- YSc3Ir2 in Pmc21: DFT (r2SCAN) density of states at the Fermi level 0.99 per eV per atom
- Cr8Mn in I4/mmm: DFT (r2SCAN) ρλ along the worst axis 30.0 ×10⁻¹⁶ Ω m²
- Cs5CuO2Se in P4/mmm: r²SCAN+rVV10 mean Bader basin volume V_Bader of Cs 37.8 Å^3, mean Bader basin volume V_Bader of Cu 26.8 Å^3, mean Bader basin volume V_Bader of O 16.5 Å^3, mean Bader basin volume V_Bader of Se 51.0 Å^3
- Rb3CeBi2Se6 in C2/m: r²SCAN+rVV10 bismuth electric field gradient (V_zz) -2.77 ×10²¹ V/m², EFG asymmetry parameter η at the Bi site 0.00, size of the Bi NMR quadrupolar coupling C_Q 28.2 MHz, frequency of the uppermost Bi NQR line 4.70 MHz